Calculated properties

monoclinic Sr₆ON₂F₃ (C2/m); DFT-r2SCAN; 2p orbital population per O atom (occupied states) 5.4; occupied O 2p band centre relative to the VBM -3.90 eV; 2p orbital population per N atom (occupied states) 4.9; occupied N 2p band centre relative to the VBM -1.82 eV; 2p orbital population per F atom (occupied states) 5.8; occupied F 2p band centre relative to the VBM -7.09 eV
monoclinic CrCo₃S₄ (Cm); DFT-r2SCAN; 3d orbital population per Co atom (occupied states) 7.6; occupied Co 3d band centre relative to the VBM -2.52 eV; 3d orbital population per Cr atom (occupied states) 5.2; occupied Cr 3d band centre relative to the VBM -2.77 eV; 3p orbital population per S atom (occupied states) 4.6; occupied S 3p band centre relative to the VBM -4.43 eV
PuAuAs2 (P4/nmm); DFT-r2SCAN; 6d orbital population per Pu atom (occupied states) 2.5; 5f orbital population per Pu atom (occupied states) 5.3; DOS-weighted average of E − E_F over occupied Pu 5f states -1.08 eV; 5d orbital population per Au atom (occupied states) 9.6; DOS-weighted average of E − E_F over occupied Au 5d states -4.82 eV; 4s orbital population per As atom (occupied states) 1.5
tetragonal Cu₂YCeO₂Se₂ (P4mm); DFT-r2SCAN; 3d orbital population per Cu atom (occupied states) 9.8; occupied Cu 3d band centre relative to the VBM -3.14 eV; 2p orbital population per O atom (occupied states) 4.8; occupied O 2p band centre relative to the VBM -5.02 eV; 4p orbital population per Se atom (occupied states) 4.9; occupied Se 4p band centre relative to the VBM -4.69 eV
tetragonal Ni₂La₃O₆ (I4/mmm); r2SCAN+U; 5d orbital population per La atom (occupied states) 1.2; occupied La 5d band centre relative to the VBM -2.92 eV; 4f orbital population per La atom (occupied states) 0.2; occupied La 4f band centre relative to the VBM -1.90 eV; 3d orbital population per Ni atom (occupied states) 8.4; occupied Ni 3d band centre relative to the VBM -2.66 eV
YbAl2Si2O8 (P-3c1); DFT-r2SCAN; 4f orbital population per Yb atom (occupied states) 14
monoclinic UNi₂Cs₂S₄ (C2/m); DFT-r2SCAN; 5p orbital population per Cs atom (occupied states) 5.9; DOS-weighted average of E − E_F over occupied Cs 5p states -9.91 eV; 3d orbital population per Ni atom (occupied states) 8.8; DOS-weighted average of E − E_F over occupied Ni 3d states -1.87 eV; 6d orbital population per U atom (occupied states) 2.5; 5f orbital population per U atom (occupied states) 3.0
LaCeCu2O2Te2 (Pm); DFT-r2SCAN; 4f orbital population per Ce atom (occupied states) 1.2; occupied Ce 4f band centre relative to the VBM -0.47 eV; 3d orbital population per Cu atom (occupied states) 9.8; occupied Cu 3d band centre relative to the VBM -2.96 eV; 2p orbital population per O atom (occupied states) 4.7; occupied O 2p band centre relative to the VBM -4.63 eV
triclinic In₂Mn₃O₈ (P1̄); r2SCAN+U; 3d orbital population per Mn atom (occupied states) 4.9; DOS-weighted average of E − E_F over occupied Mn 3d states -4.81 eV; 5s orbital population per In atom (occupied states) 0.5; DOS-weighted average of E − E_F over occupied In 5s states -6.74 eV; 5p orbital population per In atom (occupied states) 0.7; DOS-weighted average of E − E_F over occupied In 5p states -5.26 eV
Na2BiF6 (P42/mnm); DFT-r2SCAN; 6s orbital population per Bi atom (occupied states) 1.5; occupied Bi 6s band centre relative to the VBM -8.09 eV; 6p orbital population per Bi atom (occupied states) 0.9; occupied Bi 6p band centre relative to the VBM -4.84 eV; 2p orbital population per F atom (occupied states) 5.6; occupied F 2p band centre relative to the VBM -3.23 eV
monoclinic SnCeNa₂Br₈ (P2/m); r2SCAN+rVV10; 4f orbital population per Ce atom (occupied states) 1.1; DOS-weighted average of E − E_F over occupied Ce 4f states -0.61 eV
Rb3Y3NpS8 (R-3m); r2SCAN+rVV10; 4p orbital population per Rb atom (occupied states) 6.0; occupied Rb 4p band centre relative to the VBM -10.41 eV; 4d orbital population per Y atom (occupied states) 1.7; 6d orbital population per Np atom (occupied states) 2.3; 5f orbital population per Np atom (occupied states) 3.9; occupied Np 5f band centre relative to the VBM -0.50 eV
monoclinic NpAu₂Br₆ (C2/c); r2SCAN+rVV10; 5d orbital population per Au atom (occupied states) 9.7; occupied Au 5d band centre relative to the VBM -2.22 eV; 6d orbital population per Np atom (occupied states) 2.2; 5f orbital population per Np atom (occupied states) 3.9; occupied Np 5f band centre relative to the VBM -1.67 eV; 4p orbital population per Br atom (occupied states) 5.2
rhombohedral ZrBiCa₂O₆ (R3); DFT-r2SCAN; 2p orbital population per O atom (occupied states) 5.1; occupied O 2p band centre relative to the VBM -2.93 eV
Ba2PtIrO6 (C2/m); DFT-r2SCAN; 2p orbital population per O atom (occupied states) 5.0; occupied O 2p band centre relative to the VBM -3.70 eV
monoclinic CrH₂Br₆ (C2/c); r2SCAN+U+rVV10; 3d orbital population per Cr atom (occupied states) 4.6; occupied Cr 3d band centre relative to the VBM -2.11 eV; 1s orbital population per H atom (occupied states) 0.5; occupied H 1s band centre relative to the VBM -4.80 eV; 4p orbital population per Br atom (occupied states) 5.2; occupied Br 4p band centre relative to the VBM -1.75 eV